Simulation summary

| formula | method | remark | thermochemical threshold energy at 0 K [eV] |
|---|---|---|---|
| electron-impact ion-pair formation from gas-phase AgCl(PH3) producing AgCl⁻ and PH3⁺ | CCSD(T)//ωB97X-D3(BJ) | not checked against measurements | 9.63 |
| gas-phase dissociative ionization e⁻ + BCl2(NEtMe) → BCl(NEtMe) + Cl⁺ + 2 e⁻ | r2SCAN-D4//ωB97X-D3(BJ) | not checked against measurements | 18.03 |